When palladium triphosphide (PdP3) [Im-3, #204] (r2SCAN-optimized geometry) is calculated with DFT-HSE06, the ballistic-limit conductance per cross-sectional area, current crossing the (001) plane is 0.291 ×10¹⁵ S/m², the ballistic-limit conductance per cross-sectional area, current crossing the (110) plane is 0.290 ×10¹⁵ S/m² and the ballistic-limit conductance per cross-sectional area, current crossing the (111) plane is 0.292 ×10¹⁵ S/m².